First-principles data

1. 4H-silicon carbide (space group P6₃mc, no. 186), Pd_Si defect, Wyckoff 2b site, 4-fold coordinated by C, mean neighbour distance 1.89 Å: r²SCAN with HSE06 band edges zero phonon line (hole capture at charge -1) 1.70 eV, relaxation energy (hole capture at charge -1) 0.24 eV, mean phonon energy (hole capture at charge -1) 81 meV, lower bound on the Huang Rhys factor (hole capture at charge -1) 3.0, classical barrier to nonradiative capture (hole capture at charge -1) 2.16 eV, emission width at 300 K (hole capture at charge -1) 0.35 eV